Simulation summary

Crystal	Symmetry	Case	Method	Remark	Result
amorphous SiO2 with 4.1 OH/nm²	-	reaction O-H* + HfCl4 → O-HfCl3* + HCl at a full inhibitor layer of trimethoxy(phenyl)silane (bound by SiPh(OMe)3 + H* → SiC8H11O2* + CH4O; 2.1 per nm²), less one molecule per cell,, 10 Pa gas pressure, 1.45 nm² cell	transition-state theory on rev-vdW-DF2//r2SCAN+rVV10	not checked against measurements; one patch of a glass that a learned potential made; the reference layer relaxed to a lower form; the slab has a lower form; with estimated vibrations	Arrhenius Ea of the reaction from the adsorbed state at 250 °C 0.63 eV; log10[k(250 °C)/s⁻¹] for the adsorbed precursor state reacting 7.1; log10(k_rev/s⁻¹) at 250 °C 10.6; log10 γ (γ = reaction probability per collision) at 250 °C -0.1
CH3C(O)2CHC(CH2)O adsorbate on Ru(10-11)	-	-	RPBE//rev-vdW-DF2	the same calculation in rev-vdW-DF2 missed its lab check	reaction energy to form it from the gases CH4, H2O and H2 6.41 eV
boron carbide	No. 8	N replacing C, Wyckoff 2a site with 4 B neighbours, mean distance 1.56 Å, chemical potentials set to the elemental phases	rev-vdW-DF2 with HSE06 band edges	not checked against measurements	formation energy with the Fermi level at midgap -0.38 eV; most stable charge state with the Fermi level at midgap 1 e
polar Pca2₁ Hf0.5Zr0.5O2 containing Sc on 18.8% of cation sites together with compensating O-site vacancies on 4.69% of O sites	-	stress-free, one Hf13Zr13Sc6O61 SQS, monodomain, 1 = long axis, 3 = polarization direction with fluorite as the nonpolar reference	r2SCAN+rVV10	not checked against measurements; the polar phase is strongly distorted; a more distorted form of the stress-free polar phase is lower; functionals disagree widely	piezoelectric coefficient e33 0.10 C/m²
pristine (001) facet of C54-type TiSi2	-	Si atom (bonded to 4 Cl) of intact adsorbed SiCl4, adsorbate coverage of 0.64 per nm²	PBEsol ΔSCF on r2SCAN+rVV10 geometries	its lab check passed, but had no case like this; the thin slab distorts; the surface is metastable, as it has a lower form; at best metastable, as a reacted form is lower	EB(Si 2p3/2) (EF = 0, calibrated to one experimental line) 103.19 eV; silicon 2p3/2 core-electron binding energy shift (ΔCEBE) from the same level in the substrate 4.03 eV
CaZn2Al2	No. 139	-	PBEsol + Boltzmann transport	the same calculation in r2SCAN missed its lab check	a-axis phonon-limited resistivity at 673 K 18.3 μΩ cm; electrical resistivity due to phonon scattering at 673 K, current along c 24.4 μΩ cm; average electrical resistivity over crystal directions at 673 K, phonon scattering only 20.0 μΩ cm
the gas-phase dissociation GaMe(nBu) → Ga(nBu) + CH3	-	-	PBE0-D3(BJ)//ωB97X-D3(BJ)	not checked against measurements	energy required to break the bond at T = 0 K 1.51 eV
Rh(CH2CHCH2)3* on the Si-terminated RhSi(011) surface (MnP structure type, axes b < a < c)	-	-	rev-vdW-DF2	-	nearest surface Si distance from adsorbate C 1.94 angstrom; maximum Rh–C bond distance in the adsorbate 2.23 angstrom; longest intra-adsorbate C-C bond length 1.52 angstrom
amorphous mixed oxide of indium, gallium and zinc in the atomic proportions 1:1:4	-	In atom (neighbours O at 2.09, 2.10, 2.11, 2.16 and 2.22 Å; nearest metal Zn at 2.98 Å; 4.83 Å from the defect) at an O vacancy (charge +1; the missing O was bonded to 1 Ga and 2 Zn; nearest metals Ga at 1.8 Å, Zn at 2.0 Å, Zn at 2.3 Å, Zn at 3.1 Å and Zn at 3.1 Å)	HSE06 on r2SCAN geometries	a learned potential made the glass; this form is never the stable one in HSE06	local s spin magnetization inside the PAW sphere 0.004 electrons; spin-up minus spin-down p occupancy of the atom's PAW sphere 0.002 electrons; on-site d spin population (PAW sphere) 0.001 electrons
a-SiO2 with OH:Si = 1:6 (Si36O75H6 cell)	-	reaction Si-OH + HCl → Si-Cl + H2O of one molecule with one Si-OH bond, one typical bond, r(Si–O) = 1.62 Å, CN(attacked Si) = 4 O, CN(leaving O) = 1 H + 1 Si, θ at O = 115° relative to the bond	r2SCAN+rVV10	this method missed its lab check on reaction energies; the glass is a bond-switching model	energy change on reaction (starting from the free gas and the empty glass, by-product lost to the gas phase, negative if energetically favoured) 0.31 eV
Mg2Ir5GeB2	No. 127	cell and coordinates from the r²SCAN meta-GGA	LAK	-	product of bulk resistivity and electron mean free path for current along a, with constant mean free path 37.8 ×10⁻¹⁶ Ω m²; resistivity–mean free path product for transport along c, constant-λ approximation 16.8 ×10⁻¹⁶ Ω m²; ratio λ/⟨σ⟩ of mean free path to direction-averaged conductivity (constant λ) 26.7 ×10⁻¹⁶ Ω m²
aqueous [SnCl3(OH)]²⁻	-	seesaw, singlet	ωB97M-V/SMD//B3LYP-D4 with no outer waters	-	Sn charge in Knizia's intrinsic atomic orbital scheme 0.81 e; average Cl ligand charge (IAO) -0.72 e; net charge of the coordinated OH group in the intrinsic atomic orbital basis -0.65 e; net atomic charge of the most positive H from IAO population analysis 0.362 e
hydroxylated monoclinic ZrO2(-111), with 2.3 terminal OH, 2.3 bridging OH and 2.3 H2O per nm²	-	reaction O-H* + HfCl4 → O-HfCl3* + HCl (first ligand exchange), 1.33 nm² surface cell	r2SCAN+rVV10	other bonds change too	ΔZPE‡ relative to the adsorbed pre-reaction complex -0.12 eV
gaseous BBr2(SH)⁻	-	doublet, anion of: dibromo(sulfanyl)borane	ωB97X-D3(BJ)	-	Hirshfeld charge on B -0.16 e; Hirshfeld charge per Br atom -0.29 e; Hirshfeld charge of the sulfanyl group -0.26 e; Hirshfeld spin population ρ_spin(B) 0.64; Hirshfeld spin on each Br 0.11; Hirshfeld spin population on the sulfanyl ligand 0.15
gallium zinc oxide (amorphous, 5 Ga per 1 Zn)	-	Ga atom (neighbours O at 1.82, 1.89, 1.91 and 1.92 Å; nearest metal Ga at 3.11 Å; 1.91 Å from the defect) at an O vacancy (charge +2; the missing O was bonded to 4 Ga; nearest metals Ga at 1.9 Å, Ga at 2.1 Å, Ga at 2.2 Å, Ga at 2.4 Å and Ga at 3.6 Å)	LAK ΔSCF on r2SCAN geometries	not checked against measurements; a learned potential made the glass; without the cell's charged background, about 0.2 eV higher per unit of positive charge	Ga 2p chemical shift in binding energy, referenced to the average of all Ga sites in the defect-free film 0.53 eV
amorphous In-Ga-Zn oxide (In:Ga:Zn = 1:2:1)	-	Ga atom (bonded to 5 O; 3.10 Å from the defect) at an O vacancy (charge 0; the missing O was bonded to 2 Ga and 1 Zn; nearest metals Zn at 1.6 Å, Ga at 1.6 Å, Ga at 1.6 Å, Ga at 3.1 Å and Ga at 3.3 Å)	LAK on r2SCAN geometries	such values missed their lab check; a learned potential made the glass	⁷¹Ga quadrupolar coupling constant C_Q -11.2 MHz
surface reaction NbBr5* + SiCl3* ⟶ NbBr4* + SiBrCl3* on the Si-terminated NbSi2(10-12) slab	-	-	r2SCAN+rVV10//rev-vdW-DF2	the same calculation in rev-vdW-DF2 missed its lab check; further bonds break past the saddle	activation energy Ea (reference: reactants adsorbed separately) 1.10 eV
4H-silicon carbide	No. 186	B replacing C, 4H polytype, charge 0, spin 1/2, on the quasi-cubic site of C, about C1 symmetry, nucleus: Si with 3 C at 1.87 to 1.91 Å and 1 B at 1.97 Å, 1.97 Å from the atom with the most spin	PBEsol on HSE06 geometries	-	net unpaired spin inside the atomic Voronoi polyhedron 0.053 electrons
elementary step SiCl2CH3* → SiClCH3* + Cl* on the Si-terminated (210) surface of TiSi (cell with b < c < a)	-	-	harmonic transition-state theory on RPBE//rev-vdW-DF2	-	200 °C forward rate constant, log10(k/s⁻¹) 11.9; 300 °C forward rate constant, log10(k/s⁻¹) 12.1; 400 °C forward rate constant, log10(k/s⁻¹) 12.3; log10 of the reverse rate constant in s⁻¹ at 300 °C, per site at unit coverages 10.7
short-circuited thin-film capacitor of (001)-oriented P4mm BaTiO3 contacted by the SrO planes of two SrRuO3(001) electrodes	-	thickness 17 cation planes, terminated by TiO2, in-plane biaxial strain -2%, SrRuO3 in the cubic perovskite structure strained to match the ferroelectric, abrupt junctions, single-domain state, plane 1 at the interface that P points away from	r2SCAN+rVV10	not checked against measurements	polar cation–anion offset (out of plane, cation plane no. 7) 0.15 angstrom; polar cation–anion offset (out of plane, cation plane no. 8) 0.13 angstrom; polar cation–anion offset (out of plane, cation plane no. 9) 0.15 angstrom; polar cation–anion offset (out of plane, cation plane no. 10) 0.13 angstrom; polar cation–anion offset (out of plane, cation plane no. 11) 0.15 angstrom; polar cation–anion offset (out of plane, cation plane no. 12) 0.13 angstrom
InGaZnO4 (amorphous)	-	Zn atom (bonded to 4 O; 3.12 Å from the defect) at an O vacancy (charge 0; the missing O was bonded to 2 In and 1 Zn; nearest metals Zn at 1.7 Å, In at 1.8 Å, In at 2.2 Å, Zn at 2.7 Å and Zn at 3.1 Å)	DFT-r2SCAN	such values missed their lab check; a learned potential made the glass	⁶⁷Zn quadrupolar coupling constant C_Q -33.7 MHz; quadrupole asymmetry parameter η 0.32
amorphous Al2O3 with 7.2 OH/nm²	-	tetraisopropoxohafnium adsorbed, 10 Pa gas pressure, 2.22 nm² cell	transition-state theory on rev-vdW-DF2//r2SCAN+rVV10	not checked against measurements; includes a surface proton's move; one patch of a glass that a learned potential made; the slab has a lower form	log10(θ) at adsorption-desorption equilibrium for the intact molecule, 250 °C, reactions ignored 0.0
bcc tantalum	-	Au–vacancy pair moving on the Ta sublattice, path: the lowest for long-range travel	DFT-PBEsol	this method missed its lab check	migration barrier at a hydrostatic volumetric strain of -1.5% 1.326 eV; migration barrier at a hydrostatic volumetric strain of +1.5% 1.254 eV; Em at -2% biaxial (110) in-plane strain, most favourable orientation 1.256 eV; Em at +2% biaxial (110) in-plane strain, most favourable orientation 1.152 eV; lowest migration barrier over all orientations with uniaxial stress along [100] giving -1% strain 1.302 eV; lowest migration barrier over all orientations with uniaxial stress along [100] giving +1% strain 1.294 eV
reaction NbO(g) + e⁻ → Nb⁺(g) + O⁻(g) + e⁻	-	-	B2GP-PLYP-D3(BJ)//ωB97X-D3(BJ)	not checked against measurements; an atom's spin-orbit lowering may be too small	thermochemical threshold at 0 K 13.09 eV